1. (101) surface of α-cristobalite SiO2 with 4.9 Q³ silanols/nm², band of the O-H stretch of weakly hydrogen-bonded OH bonded to Si (the higher in wavenumber of 2 such; 2 modes per cell) at the reacting site before the step O-H* + InMe3 → O-InMe2* + CH4, cell area 1.6 nm²: r2SCAN+rVV10 (remark: such values missed their lab check in r2SCAN+rVV10; rough for a hydrogen-bonded group) anharmonicity-corrected wavenumber (Morse model) 3582 1/cm
2. β-Si3N4(0001) surface terminated with 6.0 NH2 and 6.0 NH per nm², band of the symmetric N-H stretch of hydrogen-bonded NH2 bonded to Si (one mode per cell) at the reacting site after the step N-H* + RuCp2 → N-Ru(C5H5)* + CpH, cell area 1.5 nm²: r2SCAN+rVV10 (remark: such values missed their lab check in r2SCAN+rVV10; the product may have lower forms; rough for a hydrogen-bonded group) anharmonicity-corrected wavenumber (Morse model) 3283 1/cm